Simulation summary

Q: What does r2SCAN give for NbNiB (No. 12)?
A: The nearest neighbours (B–B) is 1.83 Å, the nearest neighbours (Ni–B) is 2.15 Å and the nearest neighbours (Nb–B) is 2.39 Å.

Q: What does r2SCAN give for BaSm2Sc2O7 (P42/mnm)?
A: The quadrupole coupling size (Sc) is 13.2 MHz and the highest NQR line (Sc) is 2.80 MHz.

Task: estimate the r2SCAN result for CaLa2Cu2O6 (I4/mmm).
Answer: volume 12.8 Å³/atom

Q: What does r2SCAN give for Sc₄Co₂NiGa (No. 166)?
A: The quadrupole coupling size (Ni) is 2.43 MHz, the highest NQR line (Ni) is 1.22 MHz, the field gradient Vzz (Ga) is -0.83 ×10²¹ V/m², the field gradient's asymmetry (Ga) is 0.00, the quadrupole coupling size (Ga) is 3.44 MHz and the highest NQR line (Ga) is 1.72 MHz.

Q: What does r²SCAN+U give for Bi₂Cu₅B₄O₁₄ (No. 2)?
A: The volume is 11.9 Å³/atom.

Q: What does r2SCAN give for CsCr₃Se₃ (No. 176)?
A: The distance to the next valence band of its spin is 0.05 eV.

Q: What does r²SCAN+rVV10 give for C6H22N4OS3Sn (P-1)?
A: The calculated least direct gap slope with log volume is 0.05 eV and the hydrostatic bulk modulus is 18.7 GPa.

Q: What does r²SCAN+rVV10 give for C10H10Br6N2O2U (P-1)?
A: The formation energy is -0.48 eV/atom.

Task: estimate the r2SCAN result for Sc₂Rh₅AuB₂ (No. 127).
Answer: field gradient Vzz (Sc) -1.58 ×10²¹ V/m², field gradient's asymmetry (Sc) 0.43, quadrupole coupling size (Sc) 8.42 MHz, highest NQR line (Sc) 1.77 MHz, field gradient Vzz (B) 0.56 ×10²¹ V/m² and field gradient's asymmetry (B) 0.74

Task: estimate the r²SCAN+U result for Ca₂ScCrO₆ (No. 14).
Answer: mean spins with what they induce (Cr) 1 μB

Q: What does r2SCAN give for La₂Pd₄Si₃P (No. 99)?
A: The mean interband ε2 from 800 to 2500 nm is 24.

Task: estimate the r2SCAN result for Ti₂RuRh (No. 225).
Answer: colour CIELAB (L*) 76, colour CIELAB (a*) 2, colour CIELAB (b*) -4 and colour CIELAB (C*) 4